surface reaction CH3CH2OH_ads → CH2CH2OH_ads + H_ads on Ru(0001) with 11.8 × 10¹⁴ cm⁻² of preadsorbed F, surface cell area 1.02 nm² | harmonic transition-state theory on r²SCAN+rVV10//rev-vdW-DF2 (remark: the same calculation in rev-vdW-DF2 missed its lab check on clean surfaces' barriers; the barrier may be too high, as the path starts above the reactants' lowest state) | log10(k_1/s⁻¹), forward step, T = 200 °C: -3.7 | log10(k_1/s⁻¹), forward step, T = 300 °C: -1.1 | log10(k_1/s⁻¹), forward step, T = 400 °C: 0.8 | log10 of the backward rate constant in site⁻¹ s⁻¹ at 300 °C and unit coverages: 12.0
dissociation of adsorbed CH3OH into adsorbed CH3O and H on CH2CHCHCH2-precovered Mo(110) (1.8 CH2CHCHCH2 per nm²), surface cell area 1.12 nm² | harmonic transition-state theory on optB88-vdW//rev-vdW-DF2 (remark: the same calculation in rev-vdW-DF2 missed its lab check on clean surfaces' barriers; the layer has a lower arrangement that the search missed) | log10(k_1/s⁻¹), forward step, T = 200 °C: 12.9 | log10(k_1/s⁻¹), forward step, T = 300 °C: 12.9 | log10(k_1/s⁻¹), forward step, T = 400 °C: 12.9 | log10 of the backward rate constant in site⁻¹ s⁻¹ at 300 °C and unit coverages: -2.2
CF3CO* → CF2CO* + F* on Rh(100) | harmonic transition-state theory on r²SCAN+rVV10//rev-vdW-DF2 (remark: the same calculation in rev-vdW-DF2 missed its lab check on barriers) | log10(k_1/s⁻¹), forward step, T = 200 °C: 0.9 | log10(k_1/s⁻¹), forward step, T = 300 °C: 3.0 | log10(k_1/s⁻¹), forward step, T = 400 °C: 4.5 | log10 of the backward rate constant in site⁻¹ s⁻¹ at 300 °C and unit coverages: 1.5
reaction Si3H8* → SiH3SiH2* + SiH3* on Si-terminated CoSi2(111) precovered with 3.4 acac per nm², 1.49 nm² cell, acac: acetylacetonate | harmonic transition-state theory on RPBE//rev-vdW-DF2 (remark: the layer has a lower arrangement that the search missed; the barrier may be too low, as DFT didn't follow the whole path; the reactant is unbound in this method, so this means little) | log10(k_1/s⁻¹), forward step, T = 200 °C: -11.5 | log10(k_1/s⁻¹), forward step, T = 300 °C: -7.5 | log10(k_1/s⁻¹), forward step, T = 400 °C: -4.7